First-principles data

TiAl (space group P4/mmm), free-standing 0.93 nm diameter [110] nanowire, indices of the four-atom cell, 12 atoms per repeat, as Al6Ti6, 300 K, current along the wire | PBEsol on rescaled r²SCAN geometries (remark: not checked against measurements; a lower magnetic state may have been missed) | ballistic electrical conductance for a chemical potential shift of -0.2 eV 5.40 G₀ | ballistic electrical conductance for a chemical potential shift of -0.1 eV 5.89 G₀ | ballistic electrical conductance for a chemical potential shift of +0.1 eV 4.33 G₀ | ballistic electrical conductance for a chemical potential shift of +0.2 eV 4.70 G₀
orthorhombic hafnium disilicide (space group Cmcm, #63), free-standing 0.82 nm diameter [001] nanowire, wire stoichiometry Hf4Si8, 12 atoms in the 1D unit cell, temperature 300 K, axial current flow | PBEsol on rescaled r²SCAN geometries (remark: not checked against measurements; functionals differ widely on its moments) | conductance in the ballistic limit 3.66 G₀ | ballistic conductance per unit area 0.538 ×10¹⁵ S/m² | (G_bal/A)/(G_bal/A)_bulk 1.28 | conductivity relative to bulk at the same constant relaxation time 0.564
hexagonal titanium (space group P63/mmc, #194), free-standing 0.42 nm diameter [10-10] nanowire, 4 atoms per unit cell, T = 300 K, transport along the wire axis | DFT-r2SCAN (remark: not checked against measurements; magnetic here, unlike the bulk, perhaps spuriously; a lower magnetic state may have been missed) | conductance in the ballistic limit 3.01 G₀ | ballistic conductance per unit area 1.71 ×10¹⁵ S/m² | (G_bal/A)/(G_bal/A)_bulk 2.88 | conductivity relative to bulk at the same constant relaxation time 3.71 | G↑/(G↑ + G↓) in the ballistic limit (↑ = majority spin) 66 %
tetragonal diplatinum silicide (space group I4/mmm, #139), free-standing 0.45 nm diameter [001] nanowire, wire stoichiometry Pt4Si2, 6 atoms in the 1D unit cell, temperature 300 K, axial current flow | PBEsol + non-self-consistent spin-orbit coupling on rescaled r²SCAN geometries (remark: not checked against measurements; partly reconstructed from the ideal cut; gapped, so only thermal carriers conduct and the value is very unsure) | conductance in the ballistic limit 0.510 G₀ | ballistic conductance per unit area 0.256 ×10¹⁵ S/m² | (G_bal/A)/(G_bal/A)_bulk 0.275 | conductivity relative to bulk at the same constant relaxation time 0.0681
PdSi (space group Pnma), free-standing 0.43 nm diameter [001] nanowire, 6 atoms per repeat, as Pd3Si3, 300 K, current along the wire | PBEsol on rescaled r²SCAN geometries (remark: not checked against measurements; partly reconstructed from the ideal cut; gapped, so only thermal carriers conduct and the value is very unsure) | conductance in the ballistic limit 0.000 G₀ | ballistic conductance per unit area 0.000 ×10¹⁵ S/m² | (G_bal/A)/(G_bal/A)_bulk 0.000 | conductivity relative to bulk at the same constant relaxation time 0.000
WSi2 (space group I4/mmm), free-standing 2 nm diameter [110] nanowire, 106 atoms per repeat, as W36Si70, 300 K, current along the wire | DFT-r2SCAN (remark: not checked against measurements) | conductance in the ballistic limit 8.65 G₀ | ballistic conductance per unit area 0.214 ×10¹⁵ S/m² | (G_bal/A)/(G_bal/A)_bulk 1.63 | conductivity relative to bulk at the same constant relaxation time 0.463
cubic Al2Sc (space group Fd-3m, #227), free-standing 0.8 nm diameter [110] nanowire, wire stoichiometry Al10Sc5, 15 atoms in the 1D unit cell, temperature 300 K, axial current flow | RPBE on rescaled r²SCAN geometries (remark: not checked against measurements) | conductance in the ballistic limit 2.11 G₀ | ballistic conductance per unit area 0.317 ×10¹⁵ S/m² | (G_bal/A)/(G_bal/A)_bulk 0.595 | conductivity relative to bulk at the same constant relaxation time 0.336 | G↑/(G↑ + G↓) in the ballistic limit (↑ = majority spin) 42 %
cubic platinum dialuminide (space group Fm-3m, #225), free-standing 0.47 nm diameter [100] nanowire, wire stoichiometry Al4Pt2, 6 atoms in the 1D unit cell, temperature 300 K, axial current flow | RPBE on rescaled r²SCAN geometries (remark: not checked against measurements) | ballistic electrical conductance for a chemical potential shift of -0.2 eV 1.01 G₀ | ballistic electrical conductance for a chemical potential shift of -0.1 eV 1.38 G₀ | ballistic electrical conductance for a chemical potential shift of +0.1 eV 1.90 G₀ | ballistic electrical conductance for a chemical potential shift of +0.2 eV 1.18 G₀
cubic trimolybdenum silicide (space group Pm-3n, #223), free-standing 0.43 nm diameter [110] nanowire, wire stoichiometry Mo5Si2, 7 atoms in the 1D unit cell, temperature 300 K, axial current flow | RPBE on rescaled r²SCAN geometries (remark: not checked against measurements; functionals differ widely on its moments; gapped, so only thermal carriers conduct and the value is very unsure) | conductance in the ballistic limit 0.000 G₀ | ballistic conductance per unit area 0.000 ×10¹⁵ S/m² | (G_bal/A)/(G_bal/A)_bulk 0.000 | conductivity relative to bulk at the same constant relaxation time 0.000
cubic cobalt monosilicide (space group P213, #198), free-standing 1.35 nm diameter [110] nanowire, wire stoichiometry Co42Si42, 84 atoms in the 1D unit cell, temperature 300 K, axial current flow | PBEsol on rescaled r²SCAN geometries (remark: not checked against measurements) | ballistic electrical conductance for a chemical potential shift of -0.2 eV 2.04 G₀ | ballistic electrical conductance for a chemical potential shift of -0.1 eV 2.28 G₀ | ballistic electrical conductance for a chemical potential shift of +0.1 eV 2.12 G₀ | ballistic electrical conductance for a chemical potential shift of +0.2 eV 2.54 G₀
orthorhombic Ru2Si (space group Pnma, #62), free-standing 0.61 nm diameter [010] nanowire, wire stoichiometry Ru6Si3, 9 atoms in the 1D unit cell, temperature 300 K, axial current flow | DFT-r2SCAN (remark: not checked against measurements; magnetic here, unlike the bulk, perhaps spuriously; a lower magnetic state may have been missed) | ballistic electrical conductance for a chemical potential shift of -0.2 eV 3.09 G₀ | ballistic electrical conductance for a chemical potential shift of -0.1 eV 2.33 G₀ | ballistic electrical conductance for a chemical potential shift of +0.1 eV 2.28 G₀ | ballistic electrical conductance for a chemical potential shift of +0.2 eV 2.24 G₀
cubic tantalum mononitride (space group Fm-3m, #225), free-standing 1.02 nm diameter [110] nanowire, wire stoichiometry Ta12N12, 24 atoms in the 1D unit cell, temperature 300 K, axial current flow | RPBE on rescaled r²SCAN geometries (remark: not checked against measurements) | ballistic electrical conductance for a chemical potential shift of -0.2 eV 5.62 G₀ | ballistic electrical conductance for a chemical potential shift of -0.1 eV 4.78 G₀ | ballistic electrical conductance for a chemical potential shift of +0.1 eV 4.99 G₀ | ballistic electrical conductance for a chemical potential shift of +0.2 eV 5.91 G₀
IrAl (space group Pm-3m), free-standing 2.44 nm diameter [100] nanowire, 104 atoms per repeat, as Al52Ir52, 300 K, current along the wire | RPBE on rescaled r²SCAN geometries (remark: not checked against measurements) | ballistic electrical conductance for a chemical potential shift of -0.2 eV 35.3 G₀ | ballistic electrical conductance for a chemical potential shift of -0.1 eV 33.3 G₀ | ballistic electrical conductance for a chemical potential shift of +0.1 eV 28.8 G₀ | ballistic electrical conductance for a chemical potential shift of +0.2 eV 27.7 G₀
cubic aluminum (space group Fm-3m, #225), free-standing 2.1 nm diameter [111] nanowire, 151 atoms per unit cell, T = 300 K, transport along the wire axis | RPBE on rescaled r²SCAN geometries (remark: not checked against measurements) | ballistic electrical conductance for a chemical potential shift of +0.2 eV 32.7 G₀
TaP (space group I41md), free-standing 1.7 nm diameter [100] nanowire, 48 atoms per repeat, as Ta24P24, 300 K, current along the wire | RPBE on rescaled r²SCAN geometries (remark: not checked against measurements) | conductance in the ballistic limit 6.37 G₀ | ballistic conductance per unit area 0.214 ×10¹⁵ S/m² | (G_bal/A)/(G_bal/A)_bulk 4.24 | conductivity relative to bulk at the same constant relaxation time 1.39 | G↑/(G↑ + G↓) in the ballistic limit (↑ = majority spin) 55 %
orthorhombic Cu3Al (space group Pmmn, #59), free-standing 0.47 nm diameter [100] nanowire, a shorter than b, 6 atoms per repeat, as Al2Cu4, 300 K, current along the wire | DFT-r2SCAN (remark: not checked against measurements) | conductance in the ballistic limit 4.01 G₀ | ballistic conductance per unit area 1.80 ×10¹⁵ S/m² | (G_bal/A)/(G_bal/A)_bulk 1.71 | conductivity relative to bulk at the same constant relaxation time 1.68
AuAl2 (space group Fm-3m), free-standing 0.83 nm diameter [100] nanowire, 18 atoms per repeat, as Al12Au6, 300 K, current along the wire | DFT-r2SCAN (remark: not checked against measurements) | ballistic electrical conductance for a chemical potential shift of -0.2 eV 3.90 G₀ | ballistic electrical conductance for a chemical potential shift of -0.1 eV 3.87 G₀ | ballistic electrical conductance for a chemical potential shift of +0.1 eV 4.77 G₀ | ballistic electrical conductance for a chemical potential shift of +0.2 eV 6.09 G₀
trigonal Pt2Al3 (space group P-3m1, #164), free-standing 1.03 nm diameter [10-10] nanowire, wire stoichiometry Al22Pt16, 38 atoms in the 1D unit cell, temperature 300 K, axial current flow | PBEsol + non-self-consistent spin-orbit coupling on rescaled r²SCAN geometries (remark: not checked against measurements) | conductance in the ballistic limit 3.90 G₀ | ballistic conductance per unit area 0.365 ×10¹⁵ S/m² | (G_bal/A)/(G_bal/A)_bulk 0.769 | conductivity relative to bulk at the same constant relaxation time 0.243
cubic hafnium mononitride (space group Fm-3m, #225), free-standing 0.62 nm diameter [100] nanowire, wire stoichiometry Hf6N6, 12 atoms in the 1D unit cell, temperature 300 K, axial current flow | PBEsol + non-self-consistent spin-orbit coupling on rescaled r²SCAN geometries (remark: not checked against measurements) | conductance in the ballistic limit 5.02 G₀ | ballistic conductance per unit area 1.29 ×10¹⁵ S/m² | (G_bal/A)/(G_bal/A)_bulk 1.23 | conductivity relative to bulk at the same constant relaxation time 0.848
tetragonal titanium trialuminide (space group I4/mmm, #139), free-standing 1.58 nm diameter [100] nanowire, D0₂₂ phase, 48 atoms per 1D cell, Al36Ti12, 300 K, j ∥ wire axis | PBEsol on rescaled r²SCAN geometries (remark: not checked against measurements; functionals differ widely on its moments) | conductance in the ballistic limit 9.40 G₀ | ballistic conductance per unit area 0.372 ×10¹⁵ S/m² | (G_bal/A)/(G_bal/A)_bulk 0.677 | conductivity relative to bulk at the same constant relaxation time 0.294 | G↑/(G↑ + G↓) in the ballistic limit (↑ = majority spin) 52 %
trigonal Ni2Al3 (space group P-3m1, #164), free-standing 0.59 nm diameter [0001] nanowire, wire stoichiometry Al6Ni4, 10 atoms in the 1D unit cell, temperature 300 K, axial current flow | DFT-r2SCAN (remark: not checked against measurements; gapped, so only thermal carriers conduct and the value is very unsure) | conductance in the ballistic limit 0.534 G₀ | ballistic conductance per unit area 0.149 ×10¹⁵ S/m² | (G_bal/A)/(G_bal/A)_bulk 0.350 | conductivity relative to bulk at the same constant relaxation time 0.0948
tetragonal Al3Hf (space group I4/mmm, #139), free-standing 0.56 nm diameter [110] nanowire, D0₂₂ phase, 8 atoms per 1D cell, Al6Hf2, 300 K, j ∥ wire axis | RPBE on rescaled r²SCAN geometries (remark: not checked against measurements; partly reconstructed from the ideal cut; functionals differ widely on its moments) | ballistic electrical conductance for a chemical potential shift of -0.2 eV 3.72 G₀ | ballistic electrical conductance for a chemical potential shift of -0.1 eV 3.03 G₀ | ballistic electrical conductance for a chemical potential shift of +0.1 eV 2.98 G₀ | ballistic electrical conductance for a chemical potential shift of +0.2 eV 2.55 G₀
trigonal Cu2Al3 (space group P-3m1, #164), free-standing 0.48 nm diameter [10-10] nanowire, wire stoichiometry Al5Cu4, 9 atoms in the 1D unit cell, temperature 300 K, axial current flow | RPBE on rescaled r²SCAN geometries (remark: not checked against measurements; partly reconstructed from the ideal cut) | ballistic electrical conductance for a chemical potential shift of -0.2 eV 2.97 G₀ | ballistic electrical conductance for a chemical potential shift of -0.1 eV 2.06 G₀ | ballistic electrical conductance for a chemical potential shift of +0.1 eV 2.01 G₀ | ballistic electrical conductance for a chemical potential shift of +0.2 eV 2.45 G₀
tetragonal ditantalum silicide (space group I4/mcm, #140), free-standing 0.65 nm diameter [110] nanowire, wire stoichiometry Ta12Si6, 18 atoms in the 1D unit cell, temperature 300 K, axial current flow | RPBE on rescaled r²SCAN geometries (remark: not checked against measurements; gapped, so only thermal carriers conduct and the value is very unsure) | conductance in the ballistic limit 0.782 G₀ | ballistic conductance per unit area 0.180 ×10¹⁵ S/m² | (G_bal/A)/(G_bal/A)_bulk 0.453 | conductivity relative to bulk at the same constant relaxation time 0.320 | percentage of ballistic conductance from the spin channel that dominates transport 50 %